Calculated properties

We ran r2SCAN with HSE06 band edges on potassium on a lattice site in Si (silicon) (remark: not converged with the cell's size) and found that its (0/-1) acceptor level above the valence band is 0.96 eV and its (0/-1) acceptor level below the conduction band is 0.18 eV. We ran DFT-HSE06 on the oxygen self-interstitial in monoclinic gallium oxide (energetically preferred configuration in each charge state) (remark: not checked against measurements) and found that its (+1/0) donor level above the valence band is 1.46 eV, its dε(+1/0)/dP, referenced to the VBM is -4 meV/GPa and its pressure coefficient of E_C − ε(+1/0) is 51 meV/GPa. When boron-site sodium in h-boron nitride (P63/mmc) is calculated with DFT-HSE06 (remark: a charge may not be stable; the host's gap may be too narrow), the (+1/0) donor level above the valence band is 0.42 eV, the (+1/0) donor level below the conduction band is 5.09 eV, the (0/-1) acceptor level above the valence band is 2.66 eV, the (0/-1) acceptor level below the conduction band is 2.85 eV, the (-1/-2) double acceptor level above the valence band is 3.43 eV and the (-1/-2) double acceptor level below the conduction band is 2.09 eV. We ran rev-vdW-DF2 on substitutional Ge on the Se site in freestanding 2H-WSe2 monolayer (remark: such values missed their lab check) and found that its (-1/-2) double acceptor level above the valence band is 1.78 eV, its (-1/-2) double acceptor level below the conduction band is -0.18 eV and its CTL (-1/-2) w.r.t. vacuum is -3.54 eV. When silicon-site aluminum in hafnon (hafnium silicate) (N↑ − N↓ equivalent to 1 μB at q = 0 and 0 μB at q = -1) is calculated with HISS (remark: the same atoms are lower as another defect; this method missed its lab check), the (0/-1) acceptor level above the valence band is 1.26 eV and the (0/-1) acceptor level below the conduction band is 6.95 eV. When zirconium-site vanadium in polar orthorhombic zirconia is calculated with DD-RSH-CAM (remark: less sure for a partly filled d or f shell; this method missed its lab check), the (+1/0) donor level above the valence band is 1.98 eV, the (+1/0) donor level below the conduction band is 4.49 eV, the (0/-1) acceptor level above the valence band is 2.71 eV, the (0/-1) acceptor level below the conduction band is 3.76 eV, the (-1/-2) double acceptor level above the valence band is 4.93 eV and the (-1/-2) double acceptor level below the conduction band is 1.54 eV. We ran DD-PBE0 on r2SCAN geometries on amorphous Ta3N5 with one added Ru atom (mean of per-cell minimum-energy sites) (remark: not checked against measurements; a learned potential made the glass; charge or spin leaves the guest in some cells) and found that its (+2/+1) double donor level above the valence band is 1.55 eV and its (+1/0) donor level above the valence band is 1.66 eV. We ran DFT-HSE06 on S on O's site next to a vacancy of O in α-quartz SiO2 (P3221) (net spin 1 μB at charge -1 and 0 μB at charge -2, in a metastable form at charge -2) (remark: the same atoms are lower as another defect; one charge would lose its carrier to a band) and found that its (-1/-2) double acceptor level above the valence band is 7.87 eV and its (-1/-2) double acceptor level below the conduction band is -0.04 eV. When zirconium-site germanium in HfZrO4 (HZO) (Cmmm) is calculated with DD-RSH-CAM (remark: the carriers may be the host's own; a charge may not be stable), the (+2/+1) double donor level above the valence band is 0.97 eV and the (+2/+1) double donor level below the conduction band is 5.48 eV. When an adsorbed H atom adjacent to vanadium substituting for W in an isolated 2H-WS2 monolayer is calculated with r2SCAN+rVV10 (remark: the same atoms are lower as another defect; such values missed their lab check), the (0/-1) acceptor level above the valence band is 1.80 eV, the (0/-1) acceptor level below the conduction band is 0.18 eV and the CTL (0/-1) w.r.t. vacuum is -4.16 eV. When the carbon interstitial in α-alumina (R-3c) (net spin moment: 0 μB for charge +2, 1 μB for charge +1, metastable defect configuration for charge +2) is calculated with HISS (remark: the same atoms are lower as another defect; one charge is never the lowest (negative U); this method missed its lab check), the (+2/+1) double donor level above the valence band is 4.69 eV and the (+2/+1) double donor level below the conduction band is 4.75 eV. We ran DD-RSH-CAM on phosphorus-site tin in InP (indium phosphide) (remark: a charge may not be stable; this method missed its lab check) and found that its (+2/+1) double donor level above the valence band is 0.01 eV, its (+2/+1) double donor level below the conduction band is 1.44 eV, its (+1/0) donor level above the valence band is 0.21 eV, its (+1/0) donor level below the conduction band is 1.24 eV, its (0/-1) acceptor level above the valence band is 0.68 eV and its (0/-1) acceptor level below the conduction band is 0.77 eV. We ran DFT-r2SCAN on Pb on Ga's site in wurtzite GaN (P63mc) (net spin 1 μB at charge 0 and 0 μB at charge -1) (remark: one charge would lose its carrier to a band; this method missed its lab check) and found that its (0/-1) acceptor level above the valence band is 2.50 eV and its (0/-1) acceptor level below the conduction band is -0.14 eV. When nitrogen-site carbon in beta-silicon nitride (P63/m) (energetically preferred configuration in each charge state) is calculated with DD-r2SCAN (remark: its two charges lie on unlike sites or axes; not checked against measurements), the (0/-1) acceptor level above the valence band is 2.69 eV, the dε(0/-1)/dP, referenced to the VBM is -3 meV/GPa and the pressure coefficient of E_C − ε(0/-1) is 17 meV/GPa. When yttrium-site germanium in C-type yttrium oxide (energetically preferred configuration in each charge state) is calculated with DFT-r2SCAN (remark: its two charges lie on unlike sites or axes; not checked against measurements), the (+1/-1) transition level above the valence band is 2.91 eV, the dε(+1/-1)/dP, referenced to the VBM is 49 meV/GPa and the pressure coefficient of E_C − ε(+1/-1) is -22 meV/GPa. We ran DFT-HSE06 on As on Hf's site in 1T-HfS2 (P-3m1) (remark: may be too shallow; a less sure level; this method missed its lab check) and found that its (0/-1) acceptor level above the valence band is 0.35 eV and its (0/-1) acceptor level below the conduction band is 1.48 eV. When silicon-site calcium in zinc blende silicon carbide is calculated with DD-RSH-CAM (remark: a charge may not be stable), the (+2/+1) double donor level above the valence band is 0.31 eV, the (+2/+1) double donor level below the conduction band is 2.13 eV, the (+1/0) donor level above the valence band is 0.92 eV, the (+1/0) donor level below the conduction band is 1.52 eV, the (0/-1) acceptor level above the valence band is 1.43 eV and the (0/-1) acceptor level below the conduction band is 1.01 eV. When an extra Cd atom in hydrogenated amorphous silicon carbonitride (SiCN:H) with 39% H (mean over cells' lowest sites) is calculated with r2SCAN+rVV10 on r2SCAN geometries (remark: not checked against measurements; the glass is a bond-switching model), the (+2/0) transition level above the valence band is 0.72 eV. When interstitial Ir in zinc-blende GaAs (F-43m) (net spin 2 μB at charge +1 and 1 μB at charge 0, in a metastable form at charge +1) is calculated with DD-r2SCAN (remark: the spin is unsure), the (+1/0) donor level above the valence band is 0.37 eV and the (+1/0) donor level below the conduction band is 0.98 eV. When amorphous MgAl2O4 with one added Cu atom (mean of per-cell minimum-energy sites) is calculated with DFT-r2SCAN (remark: not checked against measurements; a learned potential made the glass), the (+2/+1) double donor level above the valence band is 0.75 eV and the (+1/-1) transition level above the valence band is 3.48 eV. When an extra Cu atom in amorphous Zn2SiO4 (mean over cells' lowest sites) is calculated with r2SCAN+rVV10 on r2SCAN geometries (remark: not checked against measurements; a learned potential made the glass; a charge between them is left out, as it didn't stay on the guest), the (+1/-1) transition level above the valence band is 2.52 eV. When oxygen-site fluorine adjacent to the fluorine interstitial in InGaZnO4 (IGZO) (P2/m) (cations ordered, energetically most favourable configuration at each charge) is calculated with DFT-HSE06 (remark: its two charges lie on unlike sites or axes; not checked against measurements), the (+1/0) donor level above the valence band is 0.51 eV, the dε(+1/0)/dP, referenced to the VBM is -15 meV/GPa and the pressure coefficient of E_C − ε(+1/0) is 38 meV/GPa. When the tantalum interstitial in ZnSe (zinc selenide) is calculated with r2SCAN with HSE06 band edges (remark: a lower state may be missing; spin-orbit coupling matters here, and is left out; less sure for a partly filled d or f shell; the host's gap may be too narrow), the (+2/+1) double donor level above the valence band is 1.93 eV and the (+2/+1) double donor level below the conduction band is 0.49 eV. When titanium-site germanium in anatase (titanium dioxide) is calculated with r2SCAN with HSE06 band edges + a polaron self-interaction correction (remark: the carriers may be the host's own; a charge may not be stable; the host's gap is unsure; the carriers probably lie mostly on the host's atoms), the (+2/+1) double donor level above the valence band is 0.50 eV and the (+2/+1) double donor level below the conduction band is 3.14 eV. When the tungsten interstitial in CuAu-ordered AlGaAs2 (ordered alloy) is calculated with G₀W₀@r2SCAN + r2SCAN relaxation energies (remark: a lower state may be missing; spin-orbit coupling matters here, and is left out; less sure for a partly filled d or f shell; not converged with the cell's size; not checked against measurements), the (+1/0) donor level above the valence band is 1.02 eV. We ran HISS on hafnium-site lutetium in polar orthorhombic hafnium oxide (Pca21) (N↑ − N↓ equivalent to 1 μB at q = 0 and 0 μB at q = -1) (remark: the same atoms are lower as another defect; the host itself traps this carrier about as well; this method missed its lab check) and found that its (0/-1) acceptor level above the valence band is 1.02 eV and its (0/-1) acceptor level below the conduction band is 5.94 eV. When Cl_Bi point defect in suspended monolayer BiOCl is calculated with r2SCAN+rVV10 (remark: one charge is never the lowest in HSE06 (negative U); such values missed their lab check), the (0/-1) acceptor level above the valence band is 1.38 eV, the (0/-1) acceptor level below the conduction band is 1.82 eV and the CTL (0/-1) w.r.t. vacuum is -6.34 eV. We ran DD-RSH-CAM on the molybdenum interstitial in In3AlAs4 (indium aluminum arsenide) (P-43m) (ordered alloy) (remark: a lower state may be missing; spin-orbit coupling matters here, and is left out; less sure for a partly filled d or f shell; a charge may not be stable; this method missed its lab check) and found that its (+3/+2) triple donor level above the valence band is 0.24 eV, its (+3/+2) triple donor level below the conduction band is 0.91 eV, its (+2/+1) double donor level above the valence band is 0.37 eV and its (+2/+1) double donor level below the conduction band is 0.79 eV. We ran G₀W₀@r2SCAN + r2SCAN relaxation energies on W on Ba's site in tetragonal BaTiO3 (P4mm) (remark: the perfect host is probably unstable at 0 K; spin-orbit coupling matters here, and is left out; less sure for a partly filled d or f shell; a charge may not be stable; the host's gap is unsure; not converged with the cell's size; not checked against measurements) and found that its (+4/+3) transition level above the valence band is 2.24 eV. We ran G₀W₀@r2SCAN + r2SCAN relaxation energies on selenium on a lattice site in cubic diamond (carbon) (remark: the host's gap may be too narrow; not converged with the cell's size; not checked against measurements) and found that its (+1/0) donor level above the valence band is 4.21 eV and its (0/-1) acceptor level above the valence band is 5.39 eV. We ran DD-r2SCAN on an oxygen divacancy in cubic scandium oxide (energetically preferred configuration in each charge state) (remark: not checked against measurements) and found that its (+1/0) donor level above the valence band is 5.02 eV, its dε(+1/0)/dP, referenced to the VBM is -4 meV/GPa and its pressure coefficient of E_C − ε(+1/0) is 12 meV/GPa. When substitutional Au on the Mo site in freestanding 2H-MoS2 monolayer is calculated with dielectric-dependent range-separated hybrid r2SCAN (remark: such values missed their lab check), the (0/-1) acceptor level above the valence band is 1.83 eV, the (0/-1) acceptor level below the conduction band is 0.92 eV, the CTL (0/-1) w.r.t. vacuum is -4.83 eV, the (-1/-2) double acceptor level above the valence band is 2.83 eV, the (-1/-2) double acceptor level below the conduction band is -0.07 eV and the CTL (-1/-2) w.r.t. vacuum is -3.83 eV.